Calculations on monoclinic Ni4Rh2Zn [C2/m] with r²SCAN yield an E_f of -0.07 eV/atom.